We ran HSE06 hybrid DFT on tetragonal LiHg2BSe4 [I-4] ((001) biaxial strain, ε = +3%) and found that its lowest optical phonon at the zone centre (negative if imaginary) is 31.86 cm⁻¹.
We ran r2SCAN meta-GGA on tetragonal Ga2At3 [I41/amd] (+1.5% biaxial (110) strain at constant perpendicular cell length) and found that its lowest optical phonon at the zone centre (negative if imaginary) is -51.21 cm⁻¹.
When Zr3Pb [Cmcm] is calculated with DFT (PBEsol), the density is 9.049 g/cm³, the mean distance to the nearest neighbour is 3.012 Å, the lattice constant a is 6.108 Å, the lattice constant b is 11.18 Å, the lattice constant c is 5.167 Å and the mean distance from the Zr site to its 12 nearest neighbours is 3.153 Å.
We ran HSE06 hybrid DFT on cubic Cs2TlIrCl6 [Fm-3m] and found that its calculated smallest direct gap is 3.282 eV.
When Mg3CdTe2S2 [Cmm2] is calculated with N12-SX, the calculated band gap is 2.34 eV.
When tetragonal TiMoRu6 [P4/mmm] is calculated with r2SCAN meta-GGA, the energy of formation is -0.11 eV per atom.
When cubic LiCuTe [F-43m] is calculated with SG4, the lowest optical phonon at the zone centre (negative if imaginary) is 120.4 cm⁻¹ and the birefringence (extraordinary less ordinary index) is 0.000.
When monoclinic Sn2PbSiO8 [C2/m] is calculated with DFT-LDA, the volume is 11.0 Å³ per atom.
We ran DFT (PBEsol) on Ti3Ru [Immm] and found that its volume is 15.2 Å³ per atom.
When cubic ZrAl3 is calculated with DFT (PBEsol), the lowest optical phonon at the zone centre (negative if imaginary) is 215.0 cm⁻¹.
We ran HSE06 hybrid DFT on LaMn2Ge2N [Cmmm] (-2% biaxial strain in the (001) plane) and found that its density of states within about 0.4 eV of the Fermi level is 0.389 states/eV per atom, its largest spin moment on one atom is 3.664 μB, its energy relative to the unstrained cell is 7.217 meV/atom and its mean in-plane stress, positive in tension is -3.400 GPa.
We ran DFT (PBEsol) on tetragonal MgRh2CuB [P4/mmm] and found that its lowest optical phonon at the zone centre (negative if imaginary) is 71.73 cm⁻¹, its resistivity from phonons at 300 K (in the basal plane) is 25.01 μΩ cm, its resistivity from phonons at 300 K (along c) is 16.10 μΩ cm, its electron-phonon coupling constant λ is 0.120 and its electrons' mean free path at 300 K is 30.79 nm.
When W2Co3Al [Cmmm] (-3.6% biaxial strain in the (001) plane) is calculated with HSE06 hybrid DFT, the lowest optical phonon at the zone centre (negative if imaginary) is 49.72 cm⁻¹.
When orthorhombic InGa2N2As [Imm2] ((001) biaxial strain, ε = -1.5%) is calculated with MACE-MPA-0 (machine-learned potential) (remark: doubtful: it relaxed to a cell whose proportions differ from the given one's by over 8%), the lowest optical phonon at the zone centre (negative if imaginary) is 59.72 cm⁻¹.
We ran DFT (PBEsol) on tetragonal BaLa3Pd [I4mm] and found that its density of states within about 0.2 eV of the Fermi level is 1.983 states/eV per atom, its Drude plasma energy (mean over directions) is 2.368 eV, its Drude plasma energy (in the basal plane) is 2.436 eV, its Drude plasma energy (along c) is 2.227 eV, its resistivity times mean free path, ρλ (mean over directions) is 19.25 10⁻¹⁶ Ω m² and its resistivity times mean free path, ρλ (in the basal plane) is 18.08 10⁻¹⁶ Ω m².
When rhombohedral CO2 [R-3m] (under 6 GPa pressure) is calculated with HSE06+D3, the change in volume is -27.64 %.
When rhombohedral Ba2GaAl [R3m] ((0001) biaxial strain, ε = +3%) is calculated with SCAN, the calculated band gap is 0.00 eV.
We ran r2SCAN meta-GGA on tetragonal Zr2NbIn [P4/mmm] and found that its density of states within about 0.2 eV of the Fermi level is 0.965 states/eV per atom, its mean Fermi velocity is 3.620 10⁵ m/s, its Drude plasma energy (mean over directions) is 4.372 eV, its Drude plasma energy (in the basal plane) is 4.947 eV, its resistivity times mean free path, ρλ (mean over directions) is 11.22 10⁻¹⁶ Ω m² and its resistivity times mean free path, ρλ (in the basal plane) is 8.842 10⁻¹⁶ Ω m².
When Ca3Pd6Sn2Pb [C2/m] is calculated with DFT (PBEsol), the volume is 20.5 Å³ per atom.
When HfAl2 [P6/mmm] is calculated with r2SCAN meta-GGA, the elastic constant C13 is 77.39 GPa, the elastic constant C33 is 198.0 GPa, the elastic constant C44 is 91.40 GPa, the Poisson's ratio (Hill average) is 0.249, the longitudinal speed of sound in a polycrystal is 5.421 km/s and the transverse speed of sound in a polycrystal is 3.133 km/s.
We ran DFT (PBEsol) on monoclinic B8P5Sb3 [Pm] and found that its volume is 13.7 Å³ per atom.
We ran r2SCAN+D3(BJ) on trigonal GaAlWO6 [P-31c] (remark: without LO-TO splitting) and found that its top optical phonon is 840 cm⁻¹.
When tetragonal Sc3Pt2Zn [P4/mmm] is calculated with HISS, the volume is 18.0 Å³ per atom.
We ran MS-B86bl on trigonal NbVS3Te [P3m1] and found that its density of states within about 0.2 eV of the Fermi level is 0.535 states/eV per atom, its spin polarisation near the Fermi level is 2.86 % and its largest spin moment on one atom is 0.972 μB.